## Cs2PdI2Cl4 [#139], V_{Cs}^×, 36-atom host supercell
r2SCAN results
average outward breathing displacement of the defect's nearest neighbours: 0.029 Å
displacement d_max of the most displaced host atom: 0.282 Å

## MgY2Ag, film, in (110) orientation,, thickness ≈ 10 Å
r2SCAN results
average DOS within approximately ±0.2 eV of the Fermi level: 0.957 states/eV per atom

## YSc3GeBiTe2 [#6]
r2SCAN results
average DOS within approximately ±0.4 eV of the Fermi level: 0.360 states/eV per atom
Hill-averaged shear modulus GH: 41.23 GPa
Young's modulus (Voigt–Reuss–Hill average): 102.3 GPa
mixing energy relative to Sc4GeBiTe2 and Y4GeBiTe2 in the P2/m structure: 16.75 meV atom⁻¹
νH: 0.241
longitudinal sound velocity vl (polycrystalline): 4.465 km/s

## NbWMo6 [#123]
OFR2 results
average DOS within approximately ±0.4 eV of the Fermi level: 0.516 states/eV per atom

## LaIn6 (101) surface [#125], slab thickness = 7.8 Å
MS-PBEl results
electron work function: 3.9 eV

## Mg5PdIn2 [I4/mmm]
PBEsol results
bulk modulus: 58 GPa

## Ti3In (110) surface [#225], slab thickness = 9.3 Å
PBEsol+SOC results
remark: doubtful: the cells may differ in a second way, such as a distortion that only some of them made, so their differences needn't come from the stated change
average DOS within approximately ±0.2 eV of the Fermi level: 1.263 states/eV per atom
maximum spin magnetic moment on a single atom: 0.814 Bohr magnetons

## La5CS4 (110) surface [#87], slab thickness = 19.3 Å
optB88-vdW results
calculated Eg: 0.0 eV

## CoCu2Al [#12]
PBEsol results
magnetic moment: 0.1 μB per atom

## Bi4SeTe5 (010) surface [#12], slab thickness = 4.3 Å
HSE12 results
calculated Eg^dir: 0.834 eV

## MgZn3S2Te2 [Pm]
TASK results
calculated Eg: 2.1 eV

## V4MoPt5 [#123]
PBEsol results
bulk modulus: 277 GPa

## La2ZnPtO6 [P21/c], (010) surface, 5.7 Å film
r2SCAN results
avg. NN distance rNN: 1.975 Å
height difference between the highest and lowest nuclei in the film: 4.878 Å
separation of the closest pair of atoms: 1.839 Å

## Ni2AuSn4 [#166], Ag_{Ni}, 1 out of 8
BEEF-vdW results
average DOS within approximately ±0.4 eV of the Fermi level: 0.427 states/eV per atom

## Hf4VC5 [#166], Vac_{Hf}^× (site 1 of 2), supercell size: 30 atoms, reference: pure elements
r2SCAN results
formation energy: 9.6 eV

## Heusler Co2MnGa, W_{Ga}, 1 out of 8
MACE-MPA-0 (machine-learned potential) results
substitution energy: 1.0 eV